DFT results

At the SevenNet-l3i5 (machine-learned potential) level, Sc_Lu in trigonal LuO3Y [P3m1, no. 156] (1 of 6 replaced) shows a ΔE_sub of 0.50 eV.
At the PET-OMat-S (machine-learned potential) level, In_Si in 3C-CSi (1 of 27 replaced) shows a ΔE_sub of 4.19 eV.
According to DFT (PBEsol), Ga substituting for Mg in MgAl3 [Cmmm] (1 in 8) (remark: doubtful) has a ΔE_sub of -0.07 eV.
At the PBE+rVV10L level, Sb_Ge in triclinic GeSi5 [P-1, no. 2] (1 of 4 replaced) (remark: doubtful: it includes the strain energy of another functional's geometry) shows a ΔE_sub of 0.91 eV.